First-principles data

Formula & Space group & Case & Functional & Remark & Result \\
\hline
trigonal TaCrN(10$\bar{1}$0) surface & P31m, #157 & thickness t = 17.5 Å & DFT-r2SCAN & doubtful: a missing or small moment may come from starting with too little spin, or none & D(E) averaged from about 0.2 eV below to about 0.2 eV above E$_{F}$ 0.693 states/eV per atom \\
Hf3ZrS7Se & P3m1 & P substituting for S (site 1 of 7), 1 in 28 & DFT-r2SCAN & doubtful: it includes the strain energy of another functional's geometry & substitutional energy 2.98 eV \\
tetragonal K$_{2}$NaCdF$_{6}$(100) surface & I4/m, #87 & thickness t = 12.0 Å & r²SCAN+SOC & doubtful: the average over energy may be far from the value at the Fermi level itself, and can even change the other way & D(E) averaged from about 0.2 eV below to about 0.2 eV above E$_{F}$ 1.086 states/eV per atom \\
orthorhombic MgAg$_{2}$GeS$_{4}$ & Pmn2$_{1}$, #31 & Pb$_\text{Ag}$, x_Pb = 6.25% & DFT-PBEsol & - & calculated energy gap between occupied and unoccupied states 0.000 eV \\